compound; space group; system; functional; calculated electronic band gap [eV]
MgTlO6Br; P312; -; revTPSS; 0.00
AlBN2; P-4m2; at 10 GPa; LDA; 3.02